DFT results

| formula | symmetry | case | theory | remark | E_f [eV] |
|---|---|---|---|---|---|
| GaAl7N8 | Amm2, #38 | neutral Al vacancy (VAl) (site 3 of 5), 48-atom cell, from the pure elements | r2SCAN meta-GGA | - | 8.46 |
| Au7Ag3 | P-1, #2 | neutral Au vacancy (VAu) (site 2 of 4), 30-atom cell, Ag-rich | r2SCAN meta-GGA | - | 0.66 |
| Zn7S5SeTe | R3m, #160 | neutral Se on the S site (SeS) (site 1 of 5), 42-atom cell, from the pure elements | r2SCAN meta-GGA | - | 0.26 |
| Ga6NP5 | P3m1, #156 | neutral P vacancy (VP) (site 3 of 5), 48-atom cell, from the pure elements | PBEsol+D3(BJ) | doubtful: it includes the strain energy of another functional's geometry | 3.03 |
| ZrTa2Ir9 | P4/mmm, #123 | neutral H interstitial (H_i), 24-atom cell, from the pure elements | MACE-MPA-0 (machine-learned potential) | - | 0.31 |
| PdAu2In | I-4m2, #119 | neutral Pd on the In site (PdIn), 32-atom cell, from the pure elements | r2SCAN+SOC | doubtful: it includes the strain energy of another functional's geometry | 0.37 |
| Y3NiIn5 | P31m, #157 | neutral Y vacancy (VY), 27-atom cell, from the pure elements | r2SCAN meta-GGA | - | 3.07 |
| Li2CrF6 | P42/mnm, #136 | neutral Cr vacancy (VCr), 36-atom cell, from the pure elements | r2SCAN meta-GGA | doubtful: it includes the strain energy of another functional's geometry | 17.17 |